Calculated properties

Task: estimate the SevenNet-l3i5 (machine-learned potential) result for CoAgCu2Al6 intermetallic (P3m1, trigonal).
Answer: energy of formation -0.25 eV per atom

Q: What does r2SCAN+rVV10 give for an atomically thin sheet of Ge1 Sb2 Se4 (remark: doubtful)?
A: The electron affinity is 4.71 eV.